Computed values

Within ωB97M-V//r2SCAN+rVV10, the reaction Ga* + 3 F* + PEt3(g) → Ga vacancy + GaF3(PEt3)(g) at a top Ga atom (originally bonded to 3 F and 2 O) on fluorinated β-Ga2O3(010), with 11.6 F per nm² (1.37 nm² cell) (remark: not checked against measurements; the surface is metastable, as it has a lower form) is found to have an overall ΔE per removed atom of 3.06 eV. Within RPBE//r2SCAN+rVV10, the etch reaction NiCl2(s) + PF3(g) → NiCl2(PF3)(g) of NiCl2(s) [R-3m] (remark: only r2SCAN+rVV10 has a lab check's verdict; another spin state is close in energy) is found to have an overall ΔE per removed atom of 0.51 eV. The reaction Zr* + 4 F* + 3 HCl(g) → Zr vacancy + ZrFCl3(g) + 3 HF(g) at a top Zr atom (originally bonded to 6 F) on β-ZrF4(100) surface (surface area of 1.54 nm² per cell) was studied in rev-vdW-DF2//r2SCAN+rVV10 (remark: r2SCAN+rVV10 missed its lab check on which materials etch), where its overall ΔE per removed atom equals 3.24 eV. The reaction Zr* + 4 F* + PMe3(g) → Zr vacancy + ZrF4(PMe3)(g) at a top Zr atom (originally bonded to already come out onto the surface, 6.4 Å from its site, and has 6 F) on F-covered monoclinic ZrO2(-111), 18.0 F atoms/nm² (1.33 nm² cell of a rebuilt version of the surface) was studied in RPBE//r2SCAN+rVV10 (remark: not checked against measurements; the surface has many rebuilt forms, and lower ones may exist; the surface is metastable, as it has a lower form), where its overall ΔE per removed atom equals 0.39 eV. Within rev-vdW-DF2//r2SCAN+rVV10, the reaction Co* + HCOOH(g) → Co(HCOO)(g) + 0.5 H2(g) at the added Co atom (originally bonded to 3 Co) on Co(0001) with a single adatom (surface area of 1.31 nm² per cell) (remark: not checked against measurements) is found to have an overall ΔE per removed atom of 2.84 eV. Within r2SCAN+rVV10, the reaction Al* + 3 F* + 3 HCl(g) → Al vacancy + AlCl3(g) + 3 HF(g) at a top Al atom (originally bonded to 3 F and 3 O) on fluorinated α-Al2O3(0001), with 10.2 F per nm² (in a rebuilt form of the surface, 1.37 nm² cell) (remark: this method missed its lab check on which materials etch; the starting site has a lower form; the surface has many rebuilt forms, and lower ones may exist) is found to have an overall ΔE per removed atom of 5.40 eV. The reaction Zr* + 4 F* + 3 Al(CH3)3(g) → Zr vacancy + ZrF(CH3)3(g) + 3 AlF(CH3)2(g) at a top Zr atom (originally bonded to 6 F) on β-ZrF4(-111) surface (surface area of 1.80 nm² per cell) was studied in ωB97M-V//r2SCAN+rVV10 (remark: r2SCAN+rVV10 missed its lab check on which materials etch), where its overall ΔE per removed atom equals 3.68 eV. Within HSE06-D3(BJ)//r2SCAN+rVV10, the reaction In* + 3 F* + NH3(g) → In vacancy + InF3(NH3)(g) at a top In atom (originally bonded to 3 O and 3 F) on fluorinated (111) facet of bixbyite In2O3 carrying 3.4 F per square nanometre (surface area of 1.78 nm² per cell) (remark: not checked against measurements) is found to have an overall ΔE per removed atom of 4.68 eV. Within ωB97M-V//r2SCAN+rVV10, the reaction Zn* + 2 Cl* + CH3CN(g) → Zn vacancy + ZnCl2(CH3CN)(g) at a top Zn atom (originally bonded to 4 Cl) on (100) crystal face of the δ form of ZnCl2 (surface area of 1.82 nm² per cell) (remark: not checked against measurements) is found to have an overall ΔE per removed atom of 1.89 eV. The reaction Li* + F* + H(Me2amd)(g) → Li vacancy + Li(Me2amd)(g) + HF(g) (Me2amd = N,N'-dimethylacetamidinate) at a top Li atom (originally bonded to 5 F) on LiF(100) (1.18 nm² cell) was studied in rev-vdW-DF2//r2SCAN+rVV10 (remark: r2SCAN+rVV10 missed its lab check on which materials etch), where its overall ΔE per removed atom equals 4.26 eV. Within RPBE//r2SCAN+rVV10, the reaction Hf* + 4 F* + 3 H2(g) → Hf vacancy + HfH3F(g) + 3 HF(g) at a top Hf atom (originally bonded to 5 F and 1 O) on amorphous HfO2 with 6.7 F per nm² (1.19 nm² cell) (remark: r2SCAN+rVV10 missed its lab check on which materials etch; one patch of a glass that a learned potential made; the surface is metastable, as it has a lower form) is found to have an overall ΔE per removed atom of 8.00 eV. The etch reaction AlF3(s) + N2H4(g) → AlF3(N2H4)(g) of AlF3(s) [R-3c] was studied in r2SCAN+rVV10, where its overall ΔE per removed atom equals 1.51 eV. Within r2SCAN+rVV10, the reaction Sn* + 4 F* + NH3(g) → Sn vacancy + SnF4(NH3)(g) at a top Sn atom (originally bonded to 6 F) on SnF4(001) (1.65 nm² cell) (remark: not checked against measurements) is found to have an overall ΔE per removed atom of 3.19 eV. Within rev-vdW-DF2//r2SCAN+rVV10, the reaction La* + 3 F* + SiH4(g) → La vacancy + LaHF2(g) + SiH3F(g) at a top La atom (originally bonded to 9 F) on (0001) LaF3 surface (surface area of 1.33 nm² per cell) (remark: r2SCAN+rVV10 missed its lab check on which materials etch) is found to have an overall ΔE per removed atom of 6.71 eV. Within HSE06-D3(BJ)//r2SCAN+rVV10, the reaction Zn* + 2 F* + CH3SH(g) → Zn vacancy + ZnF(SCH3)(g) + HF(g) at a top Zn atom (originally bonded to 4 F and 1 O) on fluorinated wurtzite ZnO (10-10) surface with an F coverage of 11.9 nm⁻² (surface area of 1.34 nm² per cell) (remark: r2SCAN+rVV10 missed its lab check on which materials etch; the surface is metastable, as it has a lower form) is found to have an overall ΔE per removed atom of 2.25 eV. The reaction Hf* + 4 F* + 2 Zn(C2H5)2(g) → Hf vacancy + HfF2(C2H5)2(g) + 2 ZnF(C2H5)(g) at a top Hf atom (originally bonded to already come out onto the surface, 6.3 Å from its site, and has 6 F) on F-covered monoclinic HfO2(-111), 18.3 F atoms/nm² (1.31 nm² cell of a rebuilt version of the surface) was studied in rev-vdW-DF2//r2SCAN+rVV10 (remark: r2SCAN+rVV10 missed its lab check on which materials etch; the surface has many rebuilt forms, and lower ones may exist; the surface is metastable, as it has a lower form), where its overall ΔE per removed atom equals 4.43 eV. Within rev-vdW-DF2//r2SCAN+rVV10, the reaction Al* + 3 F* + 2 HCl(g) → Al vacancy + AlFCl2(g) + 2 HF(g) at a top Al atom (originally bonded to 4 F and 2 O) on amorphous AlOF (in a rebuilt form of the surface, 1.39 nm² cell) (remark: r2SCAN+rVV10 missed its lab check on which materials etch; one site of one small amorphous model) is found to have an overall ΔE per removed atom of 5.15 eV. The etch reaction InF3(s) + 3 CH4(g) → In(CH3)3(g) + 3 HF(g) of InF3(s) [R-3c] was studied in rev-vdW-DF2//r2SCAN+rVV10 (remark: only r2SCAN+rVV10 has a lab check's verdict), where its overall ΔE per removed atom equals 5.47 eV. The reaction Y* + 3 HCl(g) + TMEDA(g) → Y vacancy holding 3 H + YCl3(TMEDA)(g) (TMEDA = tetramethylethylenediamine) at a top Y atom (originally bonded to 5 O) on bare bixbyite Y2O3(111) (1.94 nm² cell) was studied in RPBE//r2SCAN+rVV10 (remark: not checked against measurements), where its overall ΔE per removed atom equals -2.23 eV. Within rev-vdW-DF2//r2SCAN+rVV10, the reaction Cu* + 2 Cl* + 2 N2H4(g) → Cu vacancy + CuCl2(N2H4)2(g) at a top Cu atom (originally bonded to 4 Cl) on (001) CuCl2 surface (surface area of 1.67 nm² per cell) (remark: not checked against measurements; a lower magnetic state may exist; its electronic state is in doubt) is found to have an overall ΔE per removed atom of 0.52 eV. The reaction Ca* + 2 F* + Hhfac(g) → Ca vacancy + CaF(hfac)(g) + HF(g) at a top Ca atom (originally bonded to 7 F) on CaF2(111) (1.52 nm² cell) was studied in HSE06-D3(BJ)//r2SCAN+rVV10 (remark: r2SCAN+rVV10 missed its lab check on which materials etch), where its overall ΔE per removed atom equals 5.57 eV. Within RPBE//r2SCAN+rVV10, the reaction Y* + 3 F* + 3 SiH4(g) → Y vacancy + YH3(g) + 3 SiH3F(g) at a top Y atom (originally bonded to 8 F) on (010) YF3 surface (surface area of 1.66 nm² per cell) (remark: r2SCAN+rVV10 missed its lab check on which materials etch) is found to have an overall ΔE per removed atom of 7.70 eV. The etch reaction CdF2(s) + CH3COOH(g) → CdF(CH3COO)(g) + HF(g) of CdF2(s) [Fm-3m] was studied in RPBE//r2SCAN+rVV10 (remark: only r2SCAN+rVV10 has a lab check's verdict), where its overall ΔE per removed atom equals 1.33 eV. Within HSE06-D3(BJ)//r2SCAN+rVV10, the etch reaction MgF2(s) + 2 PMe3(g) → MgF2(PMe3)2(g) of MgF2(s) [P42/mnm] (remark: only r2SCAN+rVV10 has a lab check's verdict) is found to have an overall ΔE per removed atom of 2.25 eV.